Calculated properties

## ordered In0.25Ga0.25Al0.5N (space group P-42m, tetragonal)
PET-MAD-S 1.6 (machine-learned potential) results
mean atomic volume: 12 Å³ per atom

## EuLaPd2Sb2 (space group P-3m1, trigonal)
HISS results
mean density of states in a window of roughly ±0.2 eV centred on EF: 0.242 states/eV per atom
spin polarisation near the Fermi level: 3.35 %
max. atomic spin moment ms: 7.000 Bohr magnetons

## FeGa (space group Pm-3m)
r2SCAN+rVV10 results
net magnetic moment μ: 1.1 μB per atom

## GaMn6Sn4Zn (space group P6/mmm, hexagonal)
DFT (r2SCAN) results
remark: doubtful
bulk elastic modulus: 59 GPa

## CuNbPdRu (space group Pmmm, orthorhombic)
MACE-MPA-0 (machine-learned potential) results
ΔEf: -0.2 eV atom⁻¹

## Ta2NbAu (space group P4/mmm)
DFT-PBEsol results
mean atomic volume: 17 Å³ per atom

## Br2Cl4MoRb2 (space group I4/mmm, tetragonal)
DFT-PBEsol results
polycrystalline transverse sound velocity: 1.322 km/s
Debye characteristic temperature from elastic data: 143.8 K

## HfTiSe4 (space group P2/m)
rVV10 results
mean atomic volume: 24 Å³ per atom